First-principles data

HISS gives a Cu interstitial defect (Cu_i) in monoclinic hafnia [P21/c] (net spin 1 μB at charge 0 and 0 μB at charge -1) (remark: one charge is never the lowest (negative U); such values missed their lab check) an Eem for electron capture at q = 0 (vertical, if radiative) of 0.08 eV and a vertical photoionization energy for electron emission from charge state -1 of 2.18 eV.